First-principles data

According to r²SCAN+rVV10, an unsupported 8-cation-layer Hf$_{0.5}$Zr$_{0.5}$O$_{2}$ (-111) slab cleaved from the monoclinic P21/c phase (alternating Hf and Zr planes, 4 H$_{2}$O adsorbed per 44 Å² cell on each surface) (remark: not checked against measurements; some molecules are loosely bound and turn easily; sensitive to the arrangement of H; the k-mesh can miss a band edge) has an electron affinity (from the bulk band edge, face with the higher vacuum level) of 1.30 eV and an electron affinity (from the bulk band edge, face with the lower vacuum level) of 1.26 eV.
According to HSE06 on r²SCAN+rVV10 geometries, an unsupported 6-cation-layer HfO$_{2}$ (100) slab cleaved from the monoclinic P21/c phase (1 HCl adsorbed on each surface per 27 Å² cell) (remark: not checked against measurements; sensitive to the arrangement of H; the k-mesh can miss a band edge) has an electron affinity (from the bulk band edge, mean of both faces) of 3.84 eV.
At the r²SCAN+rVV10 level, a slab model of the antipolar orthorhombic Pbca ZrO$_{2}$ (210) surface (free-standing, 5 cation layers) (indexed with a = 10.1 Å, b = 5.3 Å, c = 5.1 Å, no adsorbates) (remark: not checked against measurements; the k-mesh can miss a band edge) shows an electron affinity (from the bulk band edge, face with the higher vacuum level) of 2.01 eV and an electron affinity (from the bulk band edge, face with the lower vacuum level) of 1.91 eV.